DFT results

Compound  Space group  Case  Functional  Remark  Highest phonon wavenumber at q = 0 (without LO–TO splitting) [1/cm]
HfZn2O4  Imma  -  HSE06 hybrid DFT  without LO-TO splitting  685
Zn2Hg2CdS5  I-4m2  -  HSE06 hybrid DFT  without LO-TO splitting  309
Al2InN3  P3m1  under uniaxial strain of +2% in the [0001] direction  DFT (PBEsol)  without LO-TO splitting  756
Au3LaB  Pm-3m  -  PET-OMAD-S (machine-learned potential)  without LO-TO splitting  276
SnCaSeTe  Pmm2  -  SevenNet-0 (machine-learned potential)  without LO-TO splitting  144
K2CdSiSe4  I-42m  -  DFT (PBEsol)  without LO-TO splitting  395
Ti5Rh4Ru  P4/mmm  -  r2SCAN meta-GGA  without LO-TO splitting  299
NaO3  P21  +1% uniaxial strain along [001]  DFT (PBEsol)  without LO-TO splitting  1066
WLuCa2O6  C2/m  -  DFT (PBEsol)  without LO-TO splitting  782
Zn6SSe2Te3  P3m1  -  Stillinger-Weber (force field)  without LO-TO splitting  412
W4Ta  R-3m  -  MACE-MPA-0 (machine-learned potential)  without LO-TO splitting  194
Al2Pt2Ir  P-3m1  under 10 GPa  DFT (PBEsol)  without LO-TO splitting  391